DFT results

Ag₂Ba₂S₃ [C2/m, #12] by HSE06 hybrid DFT -> computed smallest valence-to-conduction band separation at the same k-point 2.20 eV, computed band gap with SOC 2.15 eV
SrCoTeO5 [C2/c] by HSE06 hybrid DFT -> computed smallest valence-to-conduction band separation at the same k-point 2.80 eV, computed band gap with SOC 2.78 eV
RbAs₂Cl₈ [C2/m, #12] by HSE06 hybrid DFT -> computed smallest valence-to-conduction band separation at the same k-point 1.15 eV
SnCrSbO₆ [P4₂nm, #102] by HSE06 hybrid DFT -> computed smallest valence-to-conduction band separation at the same k-point 3.75 eV, computed band gap with SOC 3.58 eV
GaAgLa₂S₅ [Cmc2₁, #36] by HSE06 hybrid DFT -> computed smallest valence-to-conduction band separation at the same k-point 2.19 eV, computed band gap with SOC 2.12 eV
CO₂ [R3̄c, #167] by HSE06 hybrid DFT -> computed smallest valence-to-conduction band separation at the same k-point 8.61 eV, computed band gap with SOC 8.50 eV
TiCrLi₂Se₄ [P2/m, #10] by HSE06 hybrid DFT -> computed smallest valence-to-conduction band separation at the same k-point 1.11 eV
Zn₃Ag₂F₈ [C2/m, #12] by HSE06 hybrid DFT -> computed smallest valence-to-conduction band separation at the same k-point 3.60 eV, computed band gap with SOC 3.54 eV